Computed values

compound; method; shortest interatomic distance across the interface [Å]; interface dipole potential [eV]
MgCN2(01-12) covered by ZrSi2(010); r²SCAN+rVV10; 2.28; 1.08
Fd-3m YRh2(111) on P63/mmc MoSe2(0001); r²SCAN+rVV10; 2.40; -0.98